{"formula": "pyridine adsorbed on AlN(0001), with OH on three in four of the top Al atoms and H2O on the rest", "case": "coverage 1.00 per nm², intact", "xc": "r2SCAN+rVV10", "remark": "not checked against measurements; the slab has an unscreened polarization field; the surface is metastable, as it has a lower form", "adsorption energy (negative if bound) [eV]": -0.61}
{"formula": "O2 adsorbed on the clean ZrN(100) surface", "case": "coverage 0.73 per nm², intact", "xc": "r2SCAN+rVV10", "remark": "this method missed its lab check; the program warned about an electronic state", "adsorption energy (negative if bound) [eV]": -4.10}